DFT results

We ran PBEsol on MnPtNi6 (P4/mmm) and found that its E_form is -0.05 eV atom⁻¹.